DFT results

PBE+D3(BJ) run on HfSnS4 [P-3m1, No. 164] finished: calculated band gap = 0.91 eV
HSE run on Ge3Hf3N8 [P-6, No. 174] finished: calculated band gap = 2.87 eV
PBE0 run on Ba3ZrTi2O9 [P4mm, No. 99], at p = 10 GPa finished: calculated band gap = 4.06 eV
PBE0 run on Ag2TaNbO6 [R3, No. 146], at p = 6 GPa finished: calculated band gap = 3.53 eV
GGA-PBEsol run on Sc5BN6 [P3m1, No. 156] finished: calculated band gap = 1.59 eV
GGA-PBE run on Sr2CuAsO6 [Fm-3m], on the lattice of Sr2CuSbO6 finished: calculated band gap = 0.00 eV
HSE run on InGa3TeSe3 [P3m1, No. 156], +2% (0001) biaxial strain (remark: doubtful: the step to a band edge, which was taken from another method's bands, may not hold here) finished: calculated band gap = 0.48 eV
GGA-PBEsol run on GeS (germanium monosulfide), freestanding sheet, uniaxial strain of +1.2% in the sheet plane, transverse to the shortest primitive vector finished: calculated band gap = 1.23 eV
GGA-PBEsol run on AgCoSn [I4/mmm, No. 139] finished: calculated band gap = 0.00 eV
GGA-PBE run on MnFePdNi5 [Pmm2, No. 25] finished: calculated band gap = 0.00 eV
HSE06@PBE run on LiBaBi [P-62m] finished: calculated band gap = 1.04 eV
HSE06@PBE run on LaY3O6 [R3, No. 146] finished: calculated band gap = 5.92 eV
GGA-PBE run on InNbO2S2 [Cmmm] finished: calculated band gap = 0.00 eV
HSE run on GeSe, sheet, +1.5% biaxial strain in its plane finished: calculated band gap = 1.67 eV
LDA (VWN)+SOC run on Mn6IrNiN2 [P4/mmm, No. 123] finished: calculated band gap = 0.00 eV
LDA run on SiBr3 (hexabromodisilane) [C2/m, No. 12], shear strain of +3.38% between the [100] and [010] directions finished: calculated band gap = 3.79 eV
vdW-DF-cx run on PbZr3O4F6 [Fm-3m, No. 225], at p = 12 GPa finished: calculated band gap = 2.54 eV
WC run on tetragonal PTO [P4mm, No. 99], at p = 7.5 GPa finished: calculated band gap = 1.54 eV
GGA-PBEsol run on GeSi3O8 [C2, No. 5], +1% (001) biaxial strain finished: calculated band gap = 4.58 eV
HSE06@PBE run on In3P2As [P3m1, No. 156] finished: calculated band gap = 0.80 eV
PW91 run on Ba3HfSn2O9 [P4/mmm, No. 123] finished: calculated band gap = 1.33 eV
HSE06@PBE run on InGaAl2S6 [Cm] finished: calculated band gap = 2.31 eV
r²SCAN run on MoW3Se6Te2, freestanding sheet finished: calculated band gap = 1.53 eV
HSE run on Mo2S2SeTe [P3m1, No. 156], -3% (0001) biaxial strain finished: calculated band gap = 0.96 eV
vdW-DF-C09 run on Cd5Ga3 [Pmmm, No. 47] finished: calculated band gap = 0.00 eV
LDA run on Au5HI4 [I4/mmm, No. 139], in the Au5HBr4 lattice finished: calculated band gap = 0.00 eV
GGA-PBEsol run on fluorite-type cobalt disilicide, at p = 4 GPa finished: calculated band gap = 0.00 eV
r²SCAN run on BiSbS3 [Immm, No. 71] finished: calculated band gap = 0.00 eV
LDA run on SnSrHf2O6 [Amm2] finished: calculated band gap = 3.36 eV
HSE06@PBE run on MgZnSi2O6 [Cm, No. 8] finished: calculated band gap = 5.61 eV
HSE06@PBE run on Cd4Zn2SSe5 [P3m1, No. 156], -0.5% (0001) biaxial strain finished: calculated band gap = 1.48 eV
GW (G0W0 from PBE) run on Sc2InN3 [P-3m1] finished: calculated band gap = 2.02 eV